Calculated properties

Calculations on monoclinic Cs₂Ca₂H₂Cl₃F (No. 12) with hybrid DFT (HSE06) yield a calculated band gap of 4.78 eV.

With r2SCAN+D3(BJ), we obtain for orthorhombic C₂Cl₄N₃P (No. 63) ((010) plane strained biaxially by +1.5%, remaining dimensions unchanged) a calculated band gap of 4.00 eV.

With hybrid DFT (HSE06), we obtain for monoclinic In₃GaAl₂N₆ (No. 6) (Pm atomic arrangement with 38% mixed pairs) a calculated band gap of 1.94 eV.

With DFT (r2SCAN), we obtain for tetragonal TaVP₂O₁₀ (No. 99) (pressure: 4 GPa) a calculated band gap of 1.63 eV.

Calculations on Sr2NH (Fd-3m) with hybrid DFT (HSE06) yield a calculated band gap of 2.54 eV.

With DFT (r2SCAN), we obtain for monoclinic Ga₄Al₂P₃As₃ (No. 6) (uniaxial strain ∥ [100]: +3.6%, transverse dimensions constant) a calculated band gap of 1.30 eV.

Calculations on Hf3RhCo4Ir4 (P2/m) (on the lattice of Ti3RhCo4Ir4) with hybrid DFT (HSE06) yield a calculated band gap of 0.00 eV.

With r2SCAN+D3(BJ), we obtain for monoclinic TaNbPtS₆ (No. 8) a calculated band gap of 0.00 eV.

With PBEsol+DMFT, we obtain for hexagonal W₃VSe₈ (No. 187) (+0.8% (10-10) biaxial strain) a calculated band gap of 0.00 eV.

With SOGGA, we obtain for monoclinic nickel metaborate (No. 15) (uudd state) a calculated band gap of 1.03 eV.

Calculations on orthorhombic HfCoSi (No. 62) (+2.4% (001) biaxial strain) with vdW-DF-cx yield a calculated band gap of 0.00 eV.

With DFT-LDA, we obtain for boron oxide-I (relaxed from P3121) a calculated band gap of 6.20 eV. As measured, it has a band gap of 9.0 eV (α, hexagonal).

With hybrid DFT (HSE06), we obtain for tetragonal Ti₅Mo₄Al (No. 123) a calculated band gap of 0.00 eV.

Calculations on triclinic C₁₀H₁₂O₈ (No. 2) with r2SCAN50 yield a calculated band gap of 7.79 eV.

With hybrid DFT (HSE06), we obtain for tetragonal NbRu₅CoAl₅ (No. 119) (pressure: 12 GPa) a calculated band gap of 0.00 eV.

Calculations on tetragonal Rb₂LaReN₄ (No. 82) (pressure: 0.5 GPa) with hybrid DFT (HSE06) yield a calculated band gap of 2.92 eV.